Q: What does DFT-HSE06 give for an O vacancy with added H near the interface of SiO2 on GaN(1-100) (0.7 Å into the amorphous SiO2 from interface 1) (remark: one site in one model; a metastable level; the passivant doesn't stay bonded at the defect; its depth differs with its charge; this method missed its lab check)?
A: The trap energy ET − EV for the +3/+2 transition, with respect to the GaN valence band is 1.03 eV.